Calculated properties

r2SCAN with HSE06 band edges predicts that a substitutional F impurity at the O site (F_O) in high-pressure clinoenstatite (magnesium metasilicate) [C2/c] (8f site at (0.12, 0.27, 0.13)) has a N_unpaired (q = +1) of 0.00, a N_unpaired (q = 0) of 1 and a N_unpaired (q = -1) of 0.00.

HSE06 predicts that an O interstitial (O_i) in orthorhombic yttrium tungstate has a trap level Et − Ev (−/2−) of 4.03 eV and a trap depth Ec − Et (−/2−) of 2.12 eV.

r2SCAN predicts that the (100) surface plane of half-Heusler NiTbSb [F-43m] (outermost layer Ni, subsurface TbSb) has a workfunction of 3.47 eV.

r2SCAN with HSE06 band edges gives a substitutional S impurity at the N site (S_N) in tetragonal lithium carbodiimide [I4/mmm] (growth conditions giving the lowest defect formation energy) a ΔEf(q = +1) with the Fermi energy at the VBM of 1.48 eV, a ΔEf(q = 0) with the Fermi energy at the VBM of 4.27 eV and a ΔEf(q = -1) with the Fermi energy at the VBM of 7.37 eV.

r2SCAN+U predicts that the (110) surface of Ca2BiFeO6 [C2/m] (ending in half a plane of Bi over O) has a site-projected magnetic moment of the outermost Fe atoms of 3.23 Bohr magnetons.

r2SCAN with HSE06 band edges gives a substitutional F impurity at the O site (F_O) in trigonal MgCa2O3 [P-3m1] (Wyckoff position 2d (1/3, 2/3, 0.85), most favorable growth conditions for the defect) a ΔEf(q = +1) with the Fermi energy at the VBM of -3.57 eV and a ΔEf(q = 0) with the Fermi energy at the VBM of 2.11 eV.

r2SCAN+rVV10 gives the (012) surface plane of monoclinic C8H4ClN2OTl [P2_1/c] (outermost layer H, subsurface TlH2 and C, from the bulk band edges) an E_vac − E_VBM of 5.13 eV.

r2SCAN predicts that monoclinic Sn2AuAg6 [C2/c] has an E_form of 0.04 eV per atom.

HSE06 gives a missing O atom (v_O) in monoclinic Y2Ba2O5 [C2/m] (site 2a: 0 0 0) (remark: further charges may be stable) a trap level Et − Ev (2+/+) of 2.81 eV, a trap depth Ec − Et (2+/+) of 1.54 eV, a trap level Et − Ev (+/0) of 3.77 eV and a donor ionization energy (+/0) of 0.58 eV.

r2SCAN predicts that Mo migration by the interstitial mechanism in Y3Al5O12 [Ia-3d] (garnet, charge +2, unpaired electrons: 2) has a migration barrier in all three dimensions of 1.07 eV.

r2SCAN with HSE06 band edges predicts that a substitutional Se impurity at the As site (Se_As) in cubic RuVAs [F-43m] (growth conditions giving the lowest defect formation energy) (remark: further charges may be stable) has a defect formation energy E^f for a mid-gap Fermi level of 1.23 eV.

r2SCAN predicts that the (100) surface plane of monoclinic barium metaphosphate [P2_1/c] (outermost layer O, subsurface O and Ba, from the bulk band edges) has an E_vac − E_VBM of 7.30 eV.

r2SCAN predicts that a self-trapped hole in Pr2O2Te [I4/mmm] has a self-trapping energy EST of 0.05 eV, an Et − Ev of 0.49 eV and a distortion energy E_dist of 0.44 eV.

r2SCAN predicts that the C-In pair (C_Si–In_Si) in silicon has an energy of the lowest-lying structure found with net charge -1 and pair distance 3.85 Å, referenced to the closest pair of 0.58 eV, an energy of the lowest-lying structure found with net charge -1 and pair distance 4.52 Å, referenced to the closest pair of 0.75 eV and an energy of the lowest-lying structure found with net charge -1 and pair distance 5.45 Å, referenced to the closest pair of 0.70 eV.

r2SCAN with HSE06 band edges gives Li on Sr's site in SrZrO3 [Pnma] a 300 K emission peak width (FWHM) for capture of a CBM electron by the 0 charge state of 0.67 eV.

r2SCAN gives the (101) surface plane of zavaritskite (bismuth oxide fluoride) (outermost layer Bi, subsurface O) a change in distance of the outermost Bi atoms from the slab midplane on relaxation of -0.11 angstrom.